At the rev-vdW-DF2 level, free-standing GaSe monolayer with an K adatom (remark: depends on the cell's size; its spin or shape changed in this method; not checked against measurements) shows a formation energy when neutral (from bcc K) of -0.69 eV. According to r2SCAN with HSE06 band edges + a polaron self-interaction correction, Er_Al in rhombohedral perovskite LaAlO3 (with chemical potentials relative to the elements of 0 eV for Er and 0 eV for Al) (remark: the guest's 4f shell is frozen; not checked against measurements) has a formation energy with Fermi level at valence band top (charge +1) of 1.12 eV. At the DD-r2SCAN level, the Zr_Si–V_O complex in α-quartz SiO2 (net spin 0 μB at charge +2 and 1 μB at charge +1, in a metastable form at charge +2) (remark: one charge is never the lowest (negative U); one vibration describes it poorly; such barriers missed their lab check, and real ones can be far lower) shows a classical capture barrier from the configuration-coordinate curves (hole capture at charge +1) of 0.17 eV. At the r2SCAN level, substitutional Si_Al at the coincidence boundary between NiAl (110) and N-terminated wz-AlN (000-1) (most stable site, one solute atom per 0.93 nm², matched at 8:11 surface cells, rotated by 12.4°, AlN strained by 3.7% and -2.7%) (remark: an idealized interface, with no sites tried inside the AlN) shows a shortest Si-Ni distance from the solute of 2.26 Å, a shortest Si-Al distance from the solute of 2.57 Å, a Bader charge of the Si solute of -0.14 e and a Voronoi volume of the Si solute of 12.9 Å³. According to r2SCAN, interstitial H in amorphous Ga-Sn-Zn oxide (Ga:Sn:Zn = 1:2:4) (charge +1, as a hydroxyl whose O is bonded to Zn at 2.08 Å, Sn at 2.17 Å, Zn at 2.20 Å, with the next O 2.15 Å from H) (remark: a learned potential made the glass; this method's wavenumbers just missed their lab check) has a harmonic O-H stretch wavenumber of 3644 cm-1, a O-H bond length of 0.972 Å and a Bader charge of H of 0.58 e. At the PBE0-D3(BJ)//ωB97X-D3(BJ) level, the gas-phase abstraction reaction of Al(CH3)2Cl with NH2 to give Al(CH2)(CH3)Cl and NH3 (remark: the same calculation in ωB97M-V missed its lab check on activation energies; the saddle lies below the separated products) shows an activation enthalpy at 298 K (from separated reactants, doublet path) of -49.0 kJ/mol. According to r2SCAN, Li diffusion in the Rh bulk (remark: this method missed its lab check) has an energy of the substitutional Li above the most stable state of Li there of 0.00 eV, an energy of the pair of substitutional Li and a vacancy on Rh sites above the most stable state of Li there of 1.79 eV and an energy of the Li interstitial or interstitialcy above the most stable state of Li there of 3.10 eV. At the rev-vdW-DF2 level, the SiH4* → SiH3* + H* step on PtSi(011) with Si termination, axes b < a < c, and 17.7 Pt per nm² preadsorbed (1.58 nm² cell) (remark: the saddle has no imaginary mode on a rigid slab) shows a Si-H distance in the transition state (breaking bond) of 1.66 Å, a net Bader charge on the adsorbate in the transition state of 0.18 e and a zero-point correction to the forward barrier of -0.01 eV. According to r2SCAN+rVV10, the ligand transfer F* + CF3COOH → CF3COO* + HF, which hands CF3COO to a top Zn atom (originally bonded to 4 F and 1 O) on fluorine-passivated wurtzite ZnO(10-10) with 11.9 fluorine atoms per nm² (1.34 nm² cell) (remark: the surface is metastable, as it has a lower form) has a zero-point correction to the adsorption energy before reaction of 0.05 eV. According to RPBE, the Σ13 (431)[-111] symmetric tilt grain boundary in bcc Mo (pulled along its normal at 0 K with the lateral lattice held, 40-site bicrystal 2.7 Å across at its narrowest with boundaries 13 Å apart) (remark: not checked against measurements) has a change in the ideal tensile strength from the perfect crystal's (that being pulled the same way in its smallest cell) of -33.8 %. At the HSE06-D3(BJ)//r2SCAN+rVV10 with a ωB97M-V cluster correction level, the reaction Ga(CH3)2* + H* → GaCH3* + CH4(g) (elimination from an adsorbed fragment; the group's CH3 leaves with the other site's H) at the two atoms of one dimer (Ge-Ga(CH3)2 and Ge-H) on otherwise H-passivated Si(001)-(2 × 1) surface (2.36 nm² cell) (remark: not checked against measurements) shows a reaction energy (to the separated products) of 0.86 eV, a reaction energy (to the adsorbed products, before desorption) of 0.67 eV and a desorption energy of the gaseous product of 0.19 eV. According to HISS, a Si dangling bond (backed by two Si and one O) near the interface of HfO2/SiO2 on Si(001) (0.6 Å into the Si from interface 1, the upper (001) face of Si against SiO2, total charge +1, reaction: Si-H → bare Si + H in a nearby bond) (remark: one path at one site in one model; the same calculation in HSE06 missed its lab check) has an energy of the transition state relative to the neutral passivated site alone and a hole at the valence edge of Si of 2.45 eV. According to HSE06 on r2SCAN geometries, Cr on Si's site at the 30° Shockley partial in Si (Fd-3m) (Burgers vector 1/6⟨112⟩, line along ⟨110⟩, glide plane (111), core structure: glide set, with its core atoms paired along the line, one defect per 15.4 Å of line) (remark: not checked against measurements) has a most stable charge state (at the core, Fermi level at mid-gap) of -1 e, a most stable charge state (in the bulk, Fermi level at mid-gap) of 0.00 e, a transition level above the bulk valence band (0/-1, at the core) of 0.50 eV and a transition level above the bulk valence band (0/-1, in the bulk) of 0.88 eV. According to r2SCAN with semicore states, an O atom (bonded to 1 Ga and 2 Zn at 1.81 to 1.91 Å) in amorphous Ga-Zn oxide (Ga:Zn = 1:1) (defect-free, quenched sample 7) (remark: such values missed their lab check; a learned potential made the glass) has a quadrupole coupling C_Q of ¹⁷O of 4.78 MHz. At the PBEsol level, the band of the C-C stretch of CH3 bonded to C (mixed with the rock of CH3 bonded to C; symmetric N-C stretch of CH bonded to two C and N; the 2nd highest in wavenumber of 4 such; one mode per cell) at the reacting site after the step SiH3(NiPr2) → SiH3* + NiPr2* on adsorbate-free Ru(0001) (1.0 nm² cell) (remark: such values missed their lab check in r2SCAN+rVV10; the product may have lower forms) shows a harmonic wavenumber of 913 cm-1. At the PBEsol on HSE06 geometries level, Al on Ga's site next to Be on Ga's site in β-Ga2O3 (C2/m) (charge 0, spin 1/2, on the Ga site with 4 O at a mean 1.84 Å and the Ga site with 6 O at a mean 2.00 Å, about C1 symmetry, nucleus: Al with 6 O at 1.88 to 2.00 Å, part of the defect, 4.68 Å from the atom with the most spin) shows a quadrupole coupling eQVzz/h of ²⁷Al of 2.23 MHz and a net spin on the atom (in its Voronoi cell) of 0.000 electrons.